First-principles data

InScO3 [R3c] / OFR2 / average volume per atom 12.2 Å³/atom
ordered Hf2CTe0.5Se0.5 [R3m], 1/1 superlattice / r2SCAN / average volume per atom 16.7 Å³/atom
TaAlSi [P21/m], 4 + 4 superlattice / TM / density of states N(E) averaged over approximately EF ± 0.4 eV 0.365 states/eV per atom
SrRhNiSb2 [P4/nmm] / PBEsol / heat of formation -0.65 eV atom⁻¹
SnAt2, sheet, 180°-twisted bilayer, At-on-At stacking / LDA / EA 4.12 eV
ordered MgAu2Al0.5Ga0.5 [P-3m1], 1/1 superlattice / r2SCAN / heat of formation -0.50 eV atom⁻¹
HgAgPd2 [P4/mmm] / HSE12s / average volume per atom 16.9 Å³/atom
MoTe2F [R-3m] / LDA (remark: doubtful: the cell's symmetry or starting geometry may have kept it from a lower structure) / density of states N(E) averaged over approximately EF ± 0.4 eV 0.553 states/eV per atom
SiGeSe2S2 [P21], 2 + 2 superlattice / rVV10 / direction-averaged hole mass mh (harmonic mean) 0.577 m₀
InScK2O4 [P-3m1], 1/1 superlattice / HSE06 / volumetric mass density 4.432 g/cm^3 / nearest-neighbor distance averaged over all atoms 2.316 angstrom / a 3.263 angstrom / lattice parameter c 12.27 angstrom / average bond length from In to its 6 closest atoms 2.206 angstrom / average bond length from Sc to its 6 closest atoms 2.168 angstrom
NiTe, sheet / r2SCAN+D3(BJ) / a 3.769 angstrom / nearest-neighbor distance averaged over all atoms 2.473 angstrom / height difference Δz between the highest and lowest atoms 3.607 angstrom
NpAlGa [P6/mmm], 2 + 2 superlattice / HSE12s / magnetic moment 1.33 μB per atom
IrFeRh6 [P-6m2], 1/1 superlattice / MACE-MPA-0 (machine-learned potential) / average volume per atom 14.0 Å³/atom
Cd6Zr [Fm-3m] / r2SCAN+rVV10+SOC (remark: doubtful: it includes the strain energy of another functional's geometry) / heat of formation 0.01 eV atom⁻¹
WRh2Ni [Amm2] / AM05 (remark: doubtful: it includes the strain energy of another functional's geometry) / heat of formation -0.21 eV atom⁻¹
TiCo3 [I4/mmm] / PBEsol+DMFT / highest long-lived on-site d-electron moment in the paramagnetic (PM) phase 0.389 μ_B / maximum equal-time d-shell moment 1.615 μ_B / QP mass enhancement 1.595